Computed values

SrZnO2 [R-3m], (11-20) surface, 5.7 Å film / rigid-ion Morse (force field) / surface energy σ 0.4 J m⁻²
Ca6IrAg5(100) surface [Cmmm], 7.6 Å film / HSE / calculated energy gap 0.0 eV
Cs8SeCl5Br2 [Imma], middle pair / HSE / d_min(Se–Se) 7.169 angstrom
RhTeBr [P3m1], sheet, 1 layer / r²SCAN (remark: doubtful) / IP 5.6 eV